DFT results

compound	case	theory	remark	result
low-cristobalite SiO2(101) with 4.9 F per nm²	etch step (*O)2SiF2 + H(g) → (*O)SiHF2 + *O• (H• breaking the Si-O back bond, from the Si side; once the site has reacted with 1 HF), 1.63 nm² surface cell	transition-state theory on rev-vdW-DF2//r2SCAN+rVV10	r2SCAN+rVV10 missed its lab check on barriers; semilocal DFT tends to lower or remove radicals' barriers	log10 of the rate per vacant site in s⁻¹ for barrier crossing from the gas phase, 1 Torr and 25 °C -27.5; log10 of the rate per vacant site in s⁻¹ for barrier crossing from the gas phase, 1 Torr and 250 °C -13.5; log10 of the rate per vacant site in s⁻¹ for barrier crossing from the gas phase, 1 Torr and 600 °C -6.1
chlorine-terminated Si(111) surface	reaction P(SiH3)3(g) + Cl* → P(SiH3)2* + SiH3Cl(g) (exchange with a surface group; the two bonds swap partners) at a surface Si atom, 1.15 nm² supercell	transition-state theory on HSE06-D3(BJ)//r2SCAN+rVV10 with a ωB97M-V cluster correction	not checked against measurements	base-10 logarithm of the forward reaction rate (s⁻¹ per vacant site) for the gaseous reactant at 1 Torr and 400 °C -22.7; base-10 logarithm of the forward reaction rate (s⁻¹ per vacant site) for the gaseous reactant at 1 Torr and 600 °C -18.0; base-10 logarithm of the forward reaction rate (s⁻¹ per vacant site) for the gaseous reactant at 1 Torr and 800 °C -14.9; base-10 logarithm of the forward reaction rate (s⁻¹ per vacant site) for the gaseous reactant at 1 Torr and 1000 °C -12.8; log10 surface reaction rate constant (s⁻¹, from the adsorbed state, 400 °C) -14.7; log10 surface reaction rate constant (s⁻¹, from the adsorbed state, 600 °C) -9.5